We ran harmonic transition-state theory on r2SCAN+rVV10//rev-vdW-DF2 on splitting of chemisorbed CH3CCH into adsorbed CH3CC and a hydrogen adatom on Al-terminated Al3Ta(110) (remark: the same calculation in rev-vdW-DF2 missed its lab check on barriers) and found that its log10(kf/s⁻¹) at 200 °C is 0.9, its log10(kf/s⁻¹) at 300 °C is 3.2, its log10(kf/s⁻¹) at 400 °C is 4.8, its log10 of the reverse rate constant in s⁻¹ at 300 °C, per site at unit coverages is 7.4 and its log₁₀ of the surface reaction probability per collision from the gas phase at 300 °C is -0.1. When the reaction Ti(Cp)* → Ti* + (Cp)* on N/Ti-terminated TiN(100) is calculated with harmonic transition-state theory on RPBE//rev-vdW-DF2 (remark: the saddle has no imaginary mode on a rigid slab), the log10(kf/s⁻¹) at 200 °C is -12.3, the log10(kf/s⁻¹) at 300 °C is -8.0, the log10(kf/s⁻¹) at 400 °C is -4.9 and the log10 of the reverse rate constant in s⁻¹ at 300 °C, per site at unit coverages is 12.9. We ran harmonic transition-state theory on optB88-vdW//rev-vdW-DF2 on *CHOH → *HCO + *H on t-MoSi2(112) (tetragonal phase, Si-terminated) (remark: the same calculation in rev-vdW-DF2 missed its lab check on barriers; the surface itself rearranges) and found that its log10(kf/s⁻¹) at 200 °C is 6.1, its log10(kf/s⁻¹) at 300 °C is 7.4 and its log10(kf/s⁻¹) at 400 °C is 8.4. We ran harmonic transition-state theory on RPBE//rev-vdW-DF2 on splitting of chemisorbed or physisorbed Al(CH3)Cl into AlCl* + CH3* on aluminum-terminated θ-CuAl2(001) and found that its log10(kf/s⁻¹) at 200 °C is 6.3, its log10(kf/s⁻¹) at 300 °C is 7.5, its log10(kf/s⁻¹) at 400 °C is 8.3 and its log10 of the reverse rate constant in s⁻¹ at 300 °C, per site at unit coverages is 10.5. We ran harmonic transition-state theory on r2SCAN+rVV10//rev-vdW-DF2 on the reaction CHCCHC* → CCHCC* + H* on Co(0001) (remark: the same calculation in rev-vdW-DF2 missed its lab check on barriers; its magnetic state may differ from rev-vdW-DF2's) and found that its log10(kf/s⁻¹) at 200 °C is 0.9, its log10(kf/s⁻¹) at 300 °C is 3.1, its log10(kf/s⁻¹) at 400 °C is 4.7 and its log10 of the reverse rate constant in s⁻¹ at 300 °C, per site at unit coverages is 4.4. When the reaction CCHCHCHC* + O* → CCHCHCC* + OH* on Mo(110) is calculated with harmonic transition-state theory on optB88-vdW//rev-vdW-DF2 (remark: the same calculation in rev-vdW-DF2 missed its lab check on barriers), the log10 of the forward rate constant in s⁻¹ at 200 °C, per site at unit coverages is -5.1, the log10 of the forward rate constant in s⁻¹ at 300 °C, per site at unit coverages is -1.9, the log10 of the forward rate constant in s⁻¹ at 400 °C, per site at unit coverages is 0.3 and the log10 of the reverse rate constant in s⁻¹ at 300 °C, per site at unit coverages is 4.8. We ran harmonic transition-state theory on r2SCAN+rVV10//rev-vdW-DF2 on the reaction Ru(PhEt)* → Ru(cyclo[C(CHCH3)CHCHCHCHCH])* + H* on Ru(10-11) (PhEt: ethylbenzene) (remark: the same calculation in rev-vdW-DF2 missed its lab check on barriers) and found that its log10(kf/s⁻¹) at 200 °C is 8.3, its log10(kf/s⁻¹) at 300 °C is 9.0, its log10(kf/s⁻¹) at 400 °C is 9.6 and its log10 of the reverse rate constant in s⁻¹ at 300 °C, per site at unit coverages is -0.6. We ran harmonic transition-state theory on optB88-vdW//rev-vdW-DF2 on OOH(a) → O2(a) + H(a) on the Rh(111) facet (remark: the same calculation in rev-vdW-DF2 missed its lab check on barriers; a bond is so stretched that an adsorbate may be little more than its pieces; the barrier may be far too high, as the path may not begin at the reactant's lowest pose; only an estimate, as no saddle converged) and found that its log10(kf/s⁻¹) at 200 °C is 7.9, its log10(kf/s⁻¹) at 300 °C is 8.4 and its log10(kf/s⁻¹) at 400 °C is 8.8. We ran harmonic transition-state theory on r2SCAN+rVV10//rev-vdW-DF2 on the reaction Mo(NH)(OH)* → MoO(NH)* + H* on Mo/N-terminated β-Mo2N(001) (remark: the same calculation in rev-vdW-DF2 missed its lab check on barriers) and found that its log10(kf/s⁻¹) at 200 °C is 4.1, its log10(kf/s⁻¹) at 300 °C is 5.6, its log10(kf/s⁻¹) at 400 °C is 6.6 and its log10 of the reverse rate constant in s⁻¹ at 300 °C, per site at unit coverages is -0.7. We ran harmonic transition-state theory on optB88-vdW//rev-vdW-DF2 on the ligand-dissociation step W(cyclo[CCHCHCHCH])* ⟶ W* + cyclo[CCHCHCHCH]* at the W(110) surface (remark: the same calculation in rev-vdW-DF2 missed its lab check on barriers; no saddle, and the path may rise further) and found that its log10(kf/s⁻¹) at 200 °C is 7.8, its log10(kf/s⁻¹) at 300 °C is 8.6, its log10(kf/s⁻¹) at 400 °C is 9.1 and its log10 of the reverse rate constant in s⁻¹ at 300 °C, per site at unit coverages is 9.3. We ran harmonic transition-state theory on r2SCAN+rVV10//rev-vdW-DF2 on CCHCHCC* → CHCC* + CHC* on Al/Co-terminated CoAl(110) (remark: the same calculation in rev-vdW-DF2 missed its lab check on barriers; the slab's lower magnetic state isn't used) and found that its log10(kf/s⁻¹) at 200 °C is -3.0, its log10(kf/s⁻¹) at 300 °C is -0.2, its log10(kf/s⁻¹) at 400 °C is 1.7 and its log10 of the reverse rate constant in s⁻¹ at 300 °C, per site at unit coverages is 7.1. We ran harmonic transition-state theory on rev-vdW-DF2 on the reaction SiHOC(CH3)(CHC(CH3)(O))* → SiOC(CH3)(CHC(CH3)(O))* + H* on Si-terminated PtSi(011) (axes b < a < c) (remark: this method missed its lab check on barriers) and found that its log10(kf/s⁻¹) at 200 °C is 8.4, its log10(kf/s⁻¹) at 300 °C is 9.4, its log10(kf/s⁻¹) at 400 °C is 10.0 and its log10 of the reverse rate constant in s⁻¹ at 300 °C, per site at unit coverages is 7.7. When Ni(PF3)4* → Ni(PF3)3* + PF3* on the Al/Ni-terminated NiAl(110) surface with 12.2 preadsorbed Al atoms/nm² (1.64 nm² cell) is calculated with harmonic transition-state theory on RPBE//rev-vdW-DF2 (remark: may be too fast, as any rise to the separated fragments isn't counted; the reactant is unbound in this method, so this means little), the log10(kf/s⁻¹) at 200 °C is -4.0, the log10(kf/s⁻¹) at 300 °C is -1.0 and the log10(kf/s⁻¹) at 400 °C is 1.0. When the reaction Ir(acac)(CO)* → Ir(acac)* + CO* on Ir(111) (acac: acetylacetonate) is calculated with harmonic transition-state theory on optB88-vdW//rev-vdW-DF2 (remark: the same calculation in rev-vdW-DF2 missed its lab check on barriers), the log10(kf/s⁻¹) at 200 °C is 8.5, the log10(kf/s⁻¹) at 300 °C is 9.1, the log10(kf/s⁻¹) at 400 °C is 9.5 and the log10 of the reverse rate constant in s⁻¹ at 300 °C, per site at unit coverages is 10.3. When the elementary step Ta(HBr)(NH2)(ad) → Ta(NH2)(ad) + HBr(ad) on ε-TaN(10-11) terminated by N atoms is calculated with harmonic transition-state theory on RPBE//rev-vdW-DF2, the log10(kf/s⁻¹) at 200 °C is 8.5, the log10(kf/s⁻¹) at 300 °C is 9.4, the log10(kf/s⁻¹) at 400 °C is 10.0 and the log10 of the reverse rate constant in s⁻¹ at 300 °C, per site at unit coverages is 9.8. When the AlH(CH3)2* + TiF4* → AlH(CH3)2F* + TiF3* step on the (110) surface of Al3Ti with Al termination is calculated with harmonic transition-state theory on rev-vdW-DF2 (remark: this method missed its lab check on barriers), the log10 of the forward rate constant in s⁻¹ at 200 °C, per site at unit coverages is 4.5, the log10 of the forward rate constant in s⁻¹ at 300 °C, per site at unit coverages is 6.1, the log10 of the forward rate constant in s⁻¹ at 400 °C, per site at unit coverages is 7.3 and the log10 of the reverse rate constant in s⁻¹ at 300 °C, per site at unit coverages is 9.3. We ran harmonic transition-state theory on r2SCAN+rVV10//rev-vdW-DF2 on Al(CH3CH(CH2)CH3)Cl(ad) dissociation to Al(CH3CH(CH2)CH3)(ad) + Cl(ad) over IrAl(110) (Al/Ir termination) (remark: the same calculation in rev-vdW-DF2 missed its lab check on barriers) and found that its log10(kf/s⁻¹) at 200 °C is 10.6, its log10(kf/s⁻¹) at 300 °C is 10.9, its log10(kf/s⁻¹) at 400 °C is 11.2 and its log10 of the reverse rate constant in s⁻¹ at 300 °C, per site at unit coverages is 11.2. When the reaction Ni(NO)* → Ni* + NO* on Ni(111) is calculated with harmonic transition-state theory on RPBE//rev-vdW-DF2 (remark: a ligand is bound by another atom than usual), the log10(kf/s⁻¹) at 200 °C is 12.0, the log10(kf/s⁻¹) at 300 °C is 12.1 and the log10(kf/s⁻¹) at 400 °C is 12.3. When dissociation of adsorbed AlCl3F into adsorbed AlCl3 and an adsorbed F atom on Al-terminated γ-TiAl(110) is calculated with harmonic transition-state theory on RPBE//rev-vdW-DF2, the log10(kf/s⁻¹) at 200 °C is 10.7, the log10(kf/s⁻¹) at 300 °C is 11.1, the log10(kf/s⁻¹) at 400 °C is 11.4 and the log10 of the reverse rate constant in s⁻¹ at 300 °C, per site at unit coverages is 10.2. When splitting of chemisorbed CH2CN into adsorbed CHCN and a hydrogen adatom on Si-terminated CoSi2(111) is calculated with harmonic transition-state theory on RPBE//rev-vdW-DF2, the log10(kf/s⁻¹) at 200 °C is 5.9, the log10(kf/s⁻¹) at 300 °C is 7.4, the log10(kf/s⁻¹) at 400 °C is 8.4 and the log10 of the reverse rate constant in s⁻¹ at 300 °C, per site at unit coverages is 7.6. When splitting of chemisorbed CH2CC into adsorbed CHCC and a hydrogen adatom on Si-terminated TaSi2(10-12) is calculated with harmonic transition-state theory on rev-vdW-DF2 (remark: this method missed its lab check on barriers), the log10(kf/s⁻¹) at 200 °C is 6.8, the log10(kf/s⁻¹) at 300 °C is 7.9 and the log10(kf/s⁻¹) at 400 °C is 8.7. We ran harmonic transition-state theory on RPBE//rev-vdW-DF2 on the TiSi2(131) surface step SiF2I(ad) → SiF2(ad) + I(ad) (Strukturbericht C54, Si/Ti-terminated, cell edges a < b < c) and found that its log10(kf/s⁻¹) at 200 °C is 12.1, its log10(kf/s⁻¹) at 300 °C is 12.2, its log10(kf/s⁻¹) at 400 °C is 12.3 and its log10 of the reverse rate constant in s⁻¹ at 300 °C, per site at unit coverages is 7.5.